First-principles data

Compound, System, Method, Remark, Result
otherwise clean Si(001) surface in its 2×1 reconstruction under +3.0% in-plane strain, "reaction SiH3* → SiH2* + H* (decomposition of an adsorbed fragment; the group's H moves to a surface Si atom that is two bonds from its site) at the two atoms of one dimer (Si-SiH3 and Si-H), periodic surface cell, 2.51 nm²", transition-state theory on rev-vdW-DF2//r2SCAN+rVV10, r2SCAN+rVV10 missed its lab check on barriers; a bare dimer is flat rather than buckled in some state; a spin crossing wasn't calculated; on this stretched face a flat dimer may be lower; this method's largest rise lies between other states, "log10 of the rate constant of crossing the barrier in s⁻¹ (from the start of the path, 400 °C) 6.4; log10 of the rate constant of crossing the barrier in s⁻¹ (from the start of the path, 600 °C) 7.7; log10 of the rate constant of crossing the barrier in s⁻¹ (from the start of the path, 800 °C) 8.6; log10 of the rate constant of crossing the barrier in s⁻¹ (from the start of the path, 1000 °C) 9.2"
hydroxylated (101) face of α-cristobalite SiO2 with 4.9 OH nm⁻² present as single silanols, "band of the Si-O stretch of OH bonded to Hf and Si (one mode per cell) at the reacting site after the step O-HfCl3* + MeNH2 → O-HfCl2(NHMe)* + HCl (earlier: HfCl4 binds at O-H and loses Cl as HCl), supercell cross-section 1.6 nm²", rev-vdW-DF2, not checked against measurements; the product may have lower forms, "infrared intensity (per cell, field normal to the surface) 61 km/mol"
dissociation of adsorbed CH3CH2I into CH3CHI* and H* on Ru(0001) bearing 2.9 trimethylenemethane per nm², "1.02 nm² cell, tmm: trimethylenemethane", rev-vdW-DF2, this method missed its lab check on clean surfaces' barriers; it binds differently on the clean surface; the clean surface's value is doubtful; further bonds break past the saddle, "energy of the transition state less that on the clean surface, both relative to the gas 2.28 eV"
reaction SiH4* → SiH3* + H* on Si-terminated tetragonal MoSi2(112) precovered with 3.6 (Cp) per nm², cell cross-section 1.65 nm^2, rev-vdW-DF2, "this method missed its lab check on clean surfaces' barriers; the barrier may be too high, as the path starts above the reactants' lowest state; the layer rearranges into a higher form than its reference, and a lower one may exist; the search may have missed a lower arrangement of the layer", activation barrier from the adsorbed reactant 1.06 eV; energy of the transition state relative to the gas-phase reactant 0.85 eV